Computed values

Formula, Symmetry, System, Theory, Remark, ΔE_sub [eV]
Li2NbO3, C2/m, "Cd substituting for Li (site 3 of 3), 1 in 12", DFT-LDA, doubtful: it includes the strain energy of another functional's geometry, 4.12
Nb₅B₂P, "Fmmm, No. 69", "point defect As_P, 1/4 substitution", PET-OMat-S (machine-learned potential), -, 0.88
Hg2SSe, I-42d, "As substituting for Se, 1 in 10", AM05, doubtful: it includes the strain energy of another functional's geometry, 1.24
MgV4AlC2, P-6m2, "Pb substituting for Al, 1 in 4", r2SCAN meta-GGA, -, 1.58
ScAgZrSe4, Imma, "Lu substituting for Sc, 1 in 4", r2SCAN meta-GGA, -, -0.27
TiNb7, I4/mmm, "Hf substituting for Nb (site 1 of 3), 1 in 28", GGA-PBEsol, -, 0.29
D022 Pd₃V, "I4/mmm, No. 139", "point defect Ag_Pd (site 1 of 2), 1/24 substitution", r2SCAN meta-GGA, doubtful: it includes the strain energy of another functional's geometry, 0.57
Cu₃Ni₄Ti, "Fmmm, No. 69", "Ti-site vanadium, 1/4 substitution", GGA-PBEsol, -, 0.86
Zn₂Hg₂Cd₃S₇, "Cm, No. 8", "point defect Ga_Hg (site 1 of 2), 1/6 substitution", r2SCAN meta-GGA, -, -0.81
Ga₉Cu₂Y₃, "C2/m, No. 12", "point defect Sn_Ga (6-fold site), 1/18 substitution", r2SCAN meta-GGA, -, 0.52
Ba2Sr2Ca3, R-3m, "La substituting for Ca (next to 3 Ba, 1 Ca and 4 Sr), 1 in 12", GGA-PBEsol, -, 0.50
Ta₃Zr₂HfN₆, "P3m1, No. 156", "point defect Ru_Ta (site 1 of 3), 1/12 substitution", PET-OMAD-S (machine-learned potential), -, 4.23
Ga₂Sc₅Te, "Fmmm, No. 69", "point defect Zn_Ga, 1/8 substitution", TM, doubtful: it includes the strain energy of another functional's geometry, 0.84
cubic PdSe₂, -, "point defect Na_Pd, 1/8 substitution", TM, doubtful: it includes the strain energy of another functional's geometry, -1.02
Bi₂O₂Se, "I4/mmm, No. 139", "point defect Te_Se, 1/5 substitution", HSE06 hybrid DFT, -, 0.53
Sc3S4, P-1, "P substituting for S (4-fold site), 1 in 16", rVV10, doubtful: it includes the strain energy of another functional's geometry, 1.79
MoNbZr₆C₈, "C2/m, No. 12", "point defect S_C (site 2 of 4), 1/24 substitution", r2SCAN+SOC, doubtful: it includes the strain energy of another functional's geometry, -1.02
ZnCuPt₂, "P4/mmm, No. 123", "point defect Pd_Cu, 1/8 substitution", MACE-MPA-0 (machine-learned potential), -, 0.32
Pt₅MgAs, "P4/mmm, No. 123", "point defect Sb_As, 1/4 substitution", HSE06 hybrid DFT, doubtful: it includes the strain energy of another functional's geometry, 0.33
BiInNi₂, "P-6m2, No. 187", "point defect Ge_Bi (site 1 of 2), 1/9 substitution", DFT-LDA, doubtful: it includes the strain energy of another functional's geometry, -0.55
WMoC2, Imm2, "Si substituting for C (next to 4 Mo and 2 W), 1 in 16", PET-OMAD-S (machine-learned potential), -, 2.51
Al₃Nb₄, "Cmmm, No. 65", "point defect Zn_Al, 1/12 substitution", r2SCAN meta-GGA, -, 0.23
L12 PdCu3, Pm-3m, "Ir substituting for Cu, 1 in 24", N12, doubtful: it includes the strain energy of another functional's geometry, 0.98
Pt₃SrSi₂, "P6/mmm, No. 191", "point defect In_Si, 1/12 substitution", HSE06 hybrid DFT, -, 0.26
zircon VLuO₄, -, "point defect Nb_Lu, 1/6 substitution", r2SCAN meta-GGA, -, 4.86
NbTaGe, "Pnma, No. 62", "point defect In_Ge, 1/8 substitution", HSE06 hybrid DFT, doubtful: it includes the strain energy of another functional's geometry, 2.18
As₂Se₃, "C2/m, No. 12", "point defect Sc_As (6-fold site), 1/12 substitution", HSE06+D3(BJ), doubtful: it includes the strain energy of another functional's geometry, -4.73
chalcopyrite ZnGeAs2, I-42d, "Br incorporated on the As sublattice, 1 in every 16 substituted", GGA-PBEsol, -, 0.64
PdRb₂Se₂, "Immm, No. 71", "point defect Cs_Rb, 1/16 substitution", HSE06 hybrid DFT, doubtful: it includes the strain energy of another functional's geometry, 0.03
Sn3Ge7Si2, Cm, "As substituting for Ge (site 3 of 7), 1 in 21", PET-OMAD-S (machine-learned potential), -, 0.23
Y₈GeP₃Te₄, "R-3m, No. 166", "point defect I_Te (site 1 of 2), 1/8 substitution", GGA-PBEsol, -, 0.66
ZnS, "P3m1, No. 156", "point defect Ge_Zn (site 1 of 8), 1/24 substitution", WC, doubtful: it includes the strain energy of another functional's geometry, 2.14